Calculated properties

Q: What does r2SCAN on r2SCAN+rVV10 geometries give for a free-standing (101) film of 8 cation layers cut from polar orthorhombic (Pca21) Hf0.5Zr0.5O2 (polar axis c, Hf and Zr in alternate planes, with 3 H2O taken up on each face per 37 Å² cell) (remark: not checked against measurements; includes the effect of the field from its faces' net charge; it may have no barrier to the lower form; only metastable)?
A: The surface excess energy per unit area relative to the parent crystal and gaseous H2O at 0 K, averaged over both sides is -0.002 J/m2 and the formation energy relative to monoclinic P21/c bulk and gas-phase H2O at 0 K is 54.2 meV per cation.